compound & theory & nearest-neighbour C_ads–Ir_surf distance [Å] & nearest-neighbour N_ads–Ir_surf distance [Å] & longest intra-adsorbate C-N bond length [Å] & intra-adsorbate C–C bond length [Å] \\
\hline
CH3NC(CH3)NCH2 adsorbate on Ir(111) & rev-vdW-DF2 & 2.11 & 2.06 & 1.47 & 1.50 \\